1. pristine Ru(0001), intact adsorbed MeSH, coverage 0.99 × 10¹⁴ cm⁻²: r2SCAN on r2SCAN+rVV10 geometries (remark: at best metastable, as a reacted form is lower) work function with the adsorbate 4.02 eV
2. pristine Mo(110), intact adsorbed AlCl3, coverage 0.89 × 10¹⁴ cm⁻²: r2SCAN on r2SCAN+rVV10 geometries (remark: at best metastable, as a reacted form is lower) work function with the adsorbate 5.10 eV
3. Ir(111)-(2×2) with 0.25 ML of O in fcc sites, intact adsorbed HBr, coverage 0.98 × 10¹⁴ cm⁻²: r2SCAN on r2SCAN+rVV10 geometries (remark: at best metastable, as a reacted form is lower) work function with the adsorbate 5.20 eV